| formula | system | method | remark | nearest-neighbor distance dNN of the projectile at 0.8 fs [Å] | nearest-neighbor distance dNN of the projectile at 5 fs [Å] | nearest-neighbor distance dNN of the projectile at 9.2 fs [Å] | nearest-neighbor distance dNN of the projectile at 13.4 fs [Å] | nearest-neighbor distance dNN of the projectile at 17.6 fs [Å] | nearest-neighbor distance dNN of the projectile at 21.7 fs [Å] |
|---|---|---|---|---|---|---|---|---|---|
| Si(100)-(2×1) surface with all dimers doubly occupied by Cl (one per dimer atom) | one impact of a neutral 50 eV Ar atom, incident at 55° from the normal, on a line that passes 0.91 Å from Cl 1.9 Å above the top and 1.65 Å from Si 1.2 Å below the top, slab at 0 K, depths below the host's highest atom, negative above it | r2SCAN molecular dynamics | one trajectory, not a mean | 3.72 | 3.42 | 3.23 | 3.15 | 3.22 | 3.12 |